Simulation summary

| Compound | Case | Theory | Remark | Shortest edge of the pseudocubic cell [Å] | Middle edge of the pseudocubic cell [Å] | Longest edge of the pseudocubic cell [Å] |
|---|---|---|---|---|---|---|
| gadolinium-doped ZrO₂, antipolar orthorhombic phase (Pbca), 6.25% of cation sites doped, 1.56% of oxygen sites vacant as compensation | on a (001) polar-phase template at +1% epitaxial strain, in its own energetically favored orientation, one Zr₃₀Gd₂O₆₃ quasirandom configuration | r²SCAN+rVV10 | not checked against measurements | 5.020 | 5.139 | 5.330 |